Calculated properties

formula  space group  system  functional  remark  result
Si  -  Pt at a substitutional site neighboring a H interstitial (Pt_Si–H_i), total magnetic moment 1 μB for q = 0 and 0 μB for q = -1  HISS  the spin is unsure; such values missed their lab check  spectral width of the emission at T = 0 K (h⁺ capture, initial q = -1) 0.11 eV
baddeleyite (ZrO2)  -  Re at the Zr position (Re_Zr), total magnetic moment 1 μB for q = -2 and 0 μB for q = -3  HSE06  one charge is never the lowest (negative U); the spin is unsure; one vibration describes it poorly; the host also self-traps holes; such values missed their lab check  spectral width of the emission at T = 0 K (h⁺ capture, initial q = -3) 0.39 eV
monoclinic HfO2  P21/c  interstitial Co, net spin 1 μB at charge -2 and 0 μB at charge -3  HSE06  one charge is never the lowest (negative U); may be a broken-symmetry spin state; the host also self-traps holes; such values missed their lab check  spectral width of the emission at T = 0 K (h⁺ capture, initial q = -3) 0.45 eV
beta-Si3N4  -  Re at the Si position (Re_Si), total magnetic moment 1 μB for q = 0 and 0 μB for q = -1  DD-r2SCAN  such values missed their lab check  photoluminescence linewidth at 0 K for recombination of a conduction-band electron with the defect in charge state 0 0.50 eV; spectral width of the emission at T = 0 K (h⁺ capture, initial q = -1) 0.50 eV
α-Al2O3  R-3c  Os on Al's site, net spin 2 μB at charge +3 and 3 μB at charge +2  HSE06  such values missed their lab check  photoluminescence linewidth at 0 K for recombination of a conduction-band electron with the defect in charge state +3 0.72 eV
zinc-blende SiGe  -  C at the Si position neighboring a Si vacancy (C_Si–V_Si), ordered-alloy cell, N↑ − N↓ equivalent to 1 μB with defect charge -1 and 0 μB with defect charge -2  DD-r2SCAN  the spin is unsure; the same atoms are lower as another defect; a lower electronic state was found; such values missed their lab check  spectral width of the emission at T = 0 K (h⁺ capture, initial q = -2) 0.07 eV
4H-SiC  P6_3mc  Ca at the Si position (Ca_Si), k configuration on the Si sublattice, M(q = -1) = 1 μ_B, M(q = -2) = 0 μ_B  r2SCAN  such values missed their lab check  photoluminescence linewidth at 0 K for recombination of a conduction-band electron with the defect in charge state -1 0.38 eV; spectral width of the emission at T = 0 K (h⁺ capture, initial q = -2) 0.28 eV
α-quartz SiO2  P3_221  O vacancy neighboring a Si vacancy (V_O–V_Si), total magnetic moment 1 μB for q = -1 and 0 μB for q = -2  r2SCAN  it has rearranged away from the named sites; such values missed their lab check  photoluminescence linewidth at 0 K for recombination of a conduction-band electron with the defect in charge state -1 0.67 eV; spectral width of the emission at T = 0 K (h⁺ capture, initial q = -2) 0.55 eV
wurtzite GaN  P63mc  Si on N's site, net spin 2 μB at charge +1 and 1 μB at charge 0  HISS  one charge is never the lowest (negative U); the same atoms are lower as another defect; such values missed their lab check  spectral width of the emission at T = 0 K (h⁺ capture, initial q = 0) 0.40 eV
AlN  -  Be at the Al position neighboring an Al vacancy (Be_Al–V_Al), total magnetic moment 0 μB for q = 0 and 1 μB for q = -1  r2SCAN  the spin is unsure; may be a broken-symmetry spin state; such values missed their lab check  photoluminescence linewidth at 0 K for recombination of a conduction-band electron with the defect in charge state 0 0.44 eV
GaP  -  Ru at the Ga position (Ru_Ga), total magnetic moment 1 μB for q = 0 and 2 μB for q = -1  HSE06  the spin is unsure; such values missed their lab check  photoluminescence linewidth at 0 K for recombination of a conduction-band electron with the defect in charge state 0 0.15 eV; spectral width of the emission at T = 0 K (h⁺ capture, initial q = -1) 0.15 eV
monoclinic Ga2O3  -  Li at the Ga position (Li_Ga), gallium site having 4 oxygen neighbours, mean distance 1.84 Å, excess of spin-up over spin-down worth 3 μB at charge +1 and 2 μB at charge 0, charge 0 relaxed to a metastable form  DD-r2SCAN  the spin is unsure; such values missed their lab check  photoluminescence linewidth at 0 K for recombination of a conduction-band electron with the defect in charge state +1 0.52 eV